{"compound": "Cd1 O3 Sn1", "space_group": "R3c, No. 161", "method": "r2SCAN+D3(BJ)-ATM", "hole conductivity effective mass (directional harmonic mean) [m0]": 2.107}